Computed values

We ran PBEsol on Nb diffusion along the Σ17 (530)[001] symmetric tilt grain boundary in bcc Mo (remark: the same calculation in r2SCAN missed its lab check) and found that its segregation energy relative to the most stable site in bulk Mo (negative = favourable) is -0.17 eV.